Computed values

A substitutional F impurity at the O site neighboring a vacant O site in hexagonal germanium dioxide (charge 0, spin 1/2, about C1 symmetry, nucleus: Ge with 3 O at 1.78 to 1.79 Å, with the most spin) was studied in HSE (remark: this charge is never the stable one), where its quadrupole coupling eQVzz/h of ⁷³Ge equals 26.6 MHz, its field-gradient asymmetry η equals 0.45, its net spin on the atom (in its Voronoi cell) equals 0.314 electrons, its net s spin on the atom (in its PAW sphere) equals 0.150 electrons, its net p spin on the atom (in its PAW sphere) equals 0.099 electrons and its net d spin on the atom (in its PAW sphere) equals 0.002 electrons.